Simulation summary

Calculations on C12H16N2O4 (P2_1/c) with r2SCAN+rVV10 yield a theoretical smallest direct gap of 3.43 eV.
Calculations on LiScNiSn (F-43m) with HSE06 hybrid DFT yield a theoretical smallest direct gap of 1.13 eV, a theoretical electronic band gap Eg with SOC included of 0.61 eV and a theoretical lowest direct bandgap including spin-orbit interaction of 1.10 eV.
With HSE06 hybrid DFT, we obtain for Sr2HoOsO6 (C2/m) (remark: 4f levels left out) a theoretical smallest direct gap of 2.38 eV.
With HSE06 hybrid DFT, we obtain for CaBiO3 (C2/c) a theoretical smallest direct gap of 2.02 eV, a theoretical electronic band gap Eg with SOC included of 1.77 eV and a theoretical lowest direct bandgap including spin-orbit interaction of 1.92 eV.